V2NbTi2B6 [Cmmm] by r2SCAN → colour CIELAB (L*) 77, colour CIELAB (a*) 1, colour CIELAB (b*) 3, colour CIELAB (C*) 3
SmPmLi2Se4 [P2/m] by r2SCAN → electron density of states mass 0.98 m_e, effective density of conduction states at 300 K 2.4e+19 per cm³, distance to the next conduction band 0.01 eV, hole mass 0.75 m_e, hole density of states mass 1.6 m_e, effective density of valence states at 300 K 5e+19 per cm³
CuFeO [P4/nmm] by r2SCAN → interband ε2 (3 eV) 8.8, interband ε2 (5 eV) 5.4
CdZn3Se4 [P-4m2] by r2SCAN+rVV10 → electron density of states mass 0.12 m_e, effective density of conduction states at 300 K 1e+18 per cm³, distance to the next conduction band 1.62 eV, hole mass 0.67 m_e, hole density of states mass 1.4 m_e, effective density of valence states at 300 K 4.1e+19 per cm³
Au2La5O2 [Fmmm] by r2SCAN+rVV10 → plasma frequency 1.78 eV, rms Fermi velocity 2.49 ×10⁵ m/s, resistivity times mean free path 41.8 ×10⁻¹⁶ Ω m², lowest plasma frequency 1.30 eV, highest plasma frequency 2.14 eV, resistivity times mean free path along best axis 30.0 ×10⁻¹⁶ Ω m²
InAuF6 [P41212] by r2SCAN → mean electron mass 32.00 m_e
ordered Hf0.25Zr0.75Nb2 [R3m] by r2SCAN → elastic constant (C11) 178 GPa, elastic constant (C12) 126 GPa, elastic constant (C13) 127 GPa, elastic constant (C33) 176 GPa, elastic constant (C44) 26.1 GPa, elastic constant (C14) 1.2 GPa
Fr2HgPdCl6 [I4/mmm] by r2SCAN+rVV10 → volume 29.5 Å³/atom
Rh2YCaAs2 [P-3m1] by r2SCAN → plasma frequency 5.22 eV, rms Fermi velocity 5.06 ×10⁵ m/s, resistivity times mean free path 10.7 ×10⁻¹⁶ Ω m², lowest plasma frequency 2.55 eV, highest plasma frequency 6.13 eV, resistivity times mean free path along best axis 8.10 ×10⁻¹⁶ Ω m²
cesium hexafluorovanadate(V) [R-3m] by r2SCAN → calculated least direct gap 3.71 eV
Zn5AuCu [Imma] by r2SCAN → electrons per atom (filled shells, Cu 3d) 9.8, band centre from the Fermi level (filled shells, Cu 3d) -3.47 eV, electrons per atom (filled shells, Au 5d) 9.8, band centre from the Fermi level (filled shells, Au 5d) -5.14 eV, electrons per atom (filled shells, Zn 3d) 10, band centre from the Fermi level (filled shells, Zn 3d) -7.81 eV
Na2UPu2S6 [C2/m] by r2SCAN+rVV10 → energy of formation -1.85 eV/atom
KHoCr2O8 [P-3m1] by r2SCAN → energy of formation -2.41 eV/atom
Ir6RhTi [Fm-3m] by r2SCAN → absorption of a small sphere in water (400 to 700 nm) 7.8 μm²/μm³, absorption of a small sphere in water (700 to 1350 nm) 2.5 μm²/μm³
Pd5LaP2 [Immm] by r2SCAN → interband ε2 (3 eV) 10, interband ε2 (5 eV) 6.4
Cu10Ge3 [P63/m] by r2SCAN → mean Bader basin volume (Cu) 11.6 Å³, mean Bader basin volume (Ge) 15.6 Å³
Ra3PbS4O16 [Pm] by r2SCAN → energy of formation -2.20 eV/atom
Sr2MgZn2Sn2(PO4)4 [P1] by r2SCAN → calculated band gap 2.15 eV
K2Li2CeO4 [C2/m] by r2SCAN → volume 14.4 Å³/atom
CoCm2(SO4)2(TeO3)2 [P-1] by r2SCAN+U shifted to the HSE06 gap → onset of direct absorption at 1 per μm 5.11 eV, calculated onset above band gap 0.44 eV, onset of direct absorption at 10 per μm 5.70 eV, direct absorption at 589 nm 0.00 per μm, efficiency of an ideal solar cell 0.5 μm thick by direct absorption 0.0 %
C10H20MgO12 [P-1] by r2SCAN+rVV10 → shear modulus 11.6 GPa, Young's modulus 30.3 GPa, Poisson ratio 0.30, density 1.67 g/cm³, hydrostatic bulk modulus 21.2 GPa, universal anisotropy index 5.8
Sr2FeMoO6 [P21/c] by r2SCAN+U → magnetisation 0.38 T; vs experiment: Sr2FeMoO6 (orthorhombic): saturation magnetisation 0.25 T
(H3O)NO3 [Pna21] by r2SCAN+rVV10 shifted to the HSE06 gap → refractive index at 589 nm (along a) 1.45, refractive index at 589 nm (along b) 1.65, refractive index at 589 nm (along c) 1.71
Ba2RhGa7 [P-4m2] by r2SCAN → states at the Fermi level 0.32 per eV per atom
MnBaSi [P4/nmm] by r2SCAN+rVV10 → shear modulus 24.3 GPa, Young's modulus 58.2 GPa, Poisson ratio 0.20, density 4.78 g/cm³, hydrostatic bulk modulus 30.8 GPa, universal anisotropy index 1.4
Zn2Ir4TiMg [P4/mmm] by r2SCAN → elastic constant (C11) 370 GPa, elastic constant (C12) 119 GPa, elastic constant (C13) 169 GPa, elastic constant (C33) 302 GPa, elastic constant (C44) 124 GPa, elastic constant (C66) 72.7 GPa
Cu2Pd4Ni3 [C2/m] by r2SCAN → mean Bader charge (Ni) 0.25 e, mean Bader charge (Pd) -0.26 e, mean Bader charge (Cu) 0.13 e
CuGeP2 [I-42d] by r2SCAN → elastic constant (C11) 105 GPa, elastic constant (C12) 93.3 GPa, elastic constant (C13) 78.1 GPa, elastic constant (C33) 126 GPa, elastic constant (C44) 33.4 GPa, elastic constant (C66) 53.0 GPa
Ga2Ru3Zr [P4/mmm] by r2SCAN → interband ε2 (0.5 eV) 29, interband ε2 (0.75 eV) 15, interband ε2 (1 eV) 13, interband ε2 (1.25 eV) 9.5, interband ε2 (1.5 eV) 10, interband ε2 (2 eV) 16
Sn2BaO3 [C2/m], 119Sn Mössbauer spectrum by r2SCAN+rVV10 → mean isomer shift against CaSnO3 or SnO2 2.30 mm/s
Ni3BaSb2 [C2/m] by r2SCAN → unscreened plasma energy of free electrons 2.89 eV, least unscreened plasma energy over polarisations 1.33 eV, lowest plasmon 12.68 eV, sunlight absorbed by an opaque piece 50 %, daylight through a 10 nm film 42 %, width of hyperbolic range 0.00 eV
ScBeKTe3 [Cmcm] by r2SCAN+rVV10 → energy of formation -1.12 eV/atom